compound  symmetry  system  functional  largest local magnetic moment (spin contribution) [μB]
Mn2OSe  P-4m2  +2% (001) biaxial strain  rVV10+U  4.340
intermetallic CrMn4Co10Ga5  R-3m  -  PBE  2.810